Calculated properties

1. NiSi, (001) film, about 8 Å thick, with Pd for the outermost Ni: PBEsol WF 4.63 eV